r2SCAN+rVV10 with HSE06 band edges run on Bi2OS2 (space group P4/nmm), Bi-on-S antisite defect, site 2c at 0.25 0.25 0.39 (remark: further charges may be stable) finished: ε(3+/-) − E_v = 0.86 eV, E_c − ε(3+/-) = 0.42 eV